First-principles data

Formula & Symmetry & Case & experiment & Method & Result \\
\hline
L12 TiAl3 & Pm-3m, no. 221 & - & TiAl3 (tI8, I4/mmm): bulk modulus 105.6 GPa (polycrystal, average of single-crystal constants) & PBEsol & bulk modulus 112 GPa \\
LiIn4Al3As6Te2 & P-4m2 & start: r²SCAN & - & GW (G0W0 from r2SCAN) & calculated band gap 1.70 eV \\
ZnBe4Te5 & I-4 & - & - & HSE06 & energy of formation -0.51 eV/atom \\
rhombohedral CaGa2N2 & R-3m, no. 166 & - & - & r2SCAN & energy of formation -0.76 eV/atom \\
trigonal Al6C5 & P-3m1, no. 164 & - & - & r2SCAN & volume 11.2 Å³/atom \\
orthorhombic LuWN3 & Pbcn, no. 60 & - & - & HSE06 & calculated band gap 3.12 eV \\
monoclinic Pt2GeAsSe2 & P2_1, no. 4 & - & - & r2SCAN & volume 18.9 Å³/atom \\
rhombohedral ordered Mg0.5Hg0.5O & R-3m, no. 166 & - & - & r2SCAN+rVV10 & bulk modulus 112 GPa \\
Co2Ni2Ge & R-3m & - & - & r2SCAN & density 9.04 g/cm³; energy above competing phases 103 meV/atom; cohesive energy 4.58 eV/atom; states at Fermi level 0.59 per eV per atom \\
cubic Co3RuAl4 & Im-3m, no. 229 & - & - & r2SCAN & shear modulus 142 GPa; Young's modulus 346 GPa \\
monoclinic LuTa3O9 & P2_1/m, no. 11 & - & - & HSE06 & calculated least direct gap 5.11 eV \\
D019 Zr3Al(20-21) slab & - & - & - & r2SCAN & surface energy 1.77 J/m2 \\
monoclinic Eu2MoO6 & C2/c, no. 15 & - & - & HSE06 & calculated band gap 2.10 eV \\
HgI2 & Ibam & Li on Hg's site & - & the study of a defect (r2SCAN+rVV10, against HSE06's band edges, with one trapped carrier's self-interaction removed) & defect's formation energy in mid-gap, under the growth that favours it 0.62 eV \\
orthorhombic SrRuO3 & Pnma, no. 62 & - & density 6.484 g/cm³ (orthorhombic) & r2SCAN & density 6.28 g/cm³; energy above competing phases 28 meV/atom; cohesive energy 5.35 eV/atom \\
tetragonal Mn2Pd9Br & P-4m2, no. 115 & - & - & r2SCAN & energy of formation -0.25 eV/atom \\
K2PtC2 & P-3m1 & (10-10) surface, slab: large & - & the study of adsorption in HSE06 (starting from r2SCAN's structures) & adsorption energy of H by HSE06 0.56 eV \\
trigonal BaZnO2(01-12) slab & P3_121, no. 152 & - & - & r2SCAN & ionization energy 4.48 eV \\
triclinic GdSn2TaV8O28 & P-1, no. 2 & - & - & HSE06 & calculated least direct gap 4.02 eV \\
monoclinic ordered Ge0.875Si0.125O2 & P2, no. 3 & - & - & HSE06 & calculated band gap 5.63 eV \\
hexagonal SrBe3O4 & P-62c, no. 190 & - & - & HSEsol & energy of formation -2.93 eV/atom \\
monoclinic CuScTi9O20(001) slab & C2/m, no. 12 & on: cation & - & r2SCAN & adsorption energy of CO on a metal or metalloid ion -0.37 eV; adsorption energy of H2O on a metal or metalloid ion -0.87 eV; adsorption energy of CO on a metal or metalloid ion less that of H2O 0.50 eV \\
triclinic CuZn10Ga3Al4V6N24 & P1, no. 1 & - & - & r2SCAN & density 5.16 g/cm³; energy above competing phases 30 meV/atom; cohesive energy 4.60 eV/atom \\
Ti9C6Sb2Cl4 & C2/m & - & - & r2SCAN & shear modulus 42 GPa; Young's modulus 111 GPa \\
cubic LiYAu4 & F-43m, no. 216 & - & - & LDA & density 13.13 g/cm³; energy above competing phases 137 meV/atom; states at Fermi level 0.41 per eV per atom \\
Pd15Te4 & P213 & - & - & r2SCAN & energy of formation -0.21 eV/atom \\
K2SeS4 & C2 & - & - & HSE06+D3 & calculated least direct gap 2.61 eV; calculated band gap with spin-orbit coupling 2.58 eV; density 2.28 g/cm³; energy above competing phases 79 meV/atom \\
CrMn4Si2 & P4/nmm & - & - & r2SCAN & energy of formation -0.23 eV/atom \\
Th3Pd5-type Er3Si5 & - & - & - & r2SCAN & bulk modulus 86 GPa \\
orthorhombic Cd2ZnSe3 & Imm2, no. 44 & - & - & r2SCAN+rVV10 & energy of formation -0.75 eV/atom \\
cubic KBa12Sr3Ir8Ta8O48(110) slab & F-43m, no. 216 & - & - & r2SCAN & surface energy 1.77 J/m2 \\
AgFeSe2 & Pna21 & - & - & r2SCAN & lead of parallel spins over the best other order -455.4 meV per magnetic atom \\